Computed values

V5As (space group Cmmm, No. 65) was studied in DFT (r2SCAN), where its shortest V–V distance equals 2.53 Å and its first-neighbor distance r(V–As) equals 2.60 Å. LaFeGa6 (space group P4/mmm, No. 123) was studied in DFT (r2SCAN), where its density of states at the Fermi level equals 0.34 per eV per atom. TaV3C2 (space group Imma, No. 74) was studied in DFT (r2SCAN), where its ΔEf equals -0.50 eV/atom. Within r2SCAN+rVV10, K3PaV2Se6 (space group C2/m, No. 12) is found to have an E(VB) − E(VB−1) in the spin channel of the valence-band maximum of 0.00 eV. PdUSe4 (space group P2/m, No. 10) was studied in r2SCAN+rVV10, where its total magnetic moment per atom equals 0.00 μB per atom. C20H26MnN4O12S2 (space group P-1, No. 2) was studied in r2SCAN+rVV10, where its average Bader volume of N equals 13.7 Å^3, its average Bader volume of H equals 4.0 Å^3, its average Bader volume of Mn equals 10.4 Å^3, its average Bader volume of C equals 9.9 Å^3, its average Bader volume of O equals 17.1 Å^3 and its average Bader volume of S equals 3.6 Å^3. Within DFT (r2SCAN), NiPdAs (space group P-62m, No. 189) is found to have a number of 4p electrons per arsenic atom in filled states of 3.7 and an occupied As 4p band center relative to the Fermi level of -5.20 eV. Within DFT (r2SCAN), Ni5Rh4Zn (space group C2/m, No. 12) is found to have a ρλ along the worst axis of 13.0 ×10⁻¹⁶ Ω m² and a charge-current spin polarization Pj of 48 %. Ba2Cu4USe6 (space group P21/c) was studied in DFT (r2SCAN), where its size of the spin moment per uranium atom with spin-orbit interaction included equals 1.91 μB and its net spin magnetisation including spin-orbit coupling equals 1.90 μB per formula unit. Mg4PdPtSi2 (space group P-6m2) was studied in DFT (r2SCAN), where its reflectivity at 450 nm equals 49 %, its reflectivity at 550 nm equals 50 %, its reflectivity at 633 nm equals 51 % and its reflectivity at 650 nm equals 51 %. MoO3 (space group P63) was studied in DFT (r2SCAN), where its principal component of the electric field gradient at the molybdenum site equals -0.24 ×10²¹ V/m², its molybdenum electric field gradient (EFG) asymmetry parameter equals 0.00, its magnitude of the Mo quadrupole coupling constant equals 0.127 MHz, its Mo NQR frequency ν_NQR (highest line) equals 0.038 MHz, its principal component of the electric field gradient at the oxygen site equals 3.03 ×10²¹ V/m² and its oxygen electric field gradient (EFG) asymmetry parameter equals 0.29. Within DFT (r2SCAN), Sr3ScSn12 (space group P4/mmm) is found to have an average volume per atom of 27.4 A^3/atom.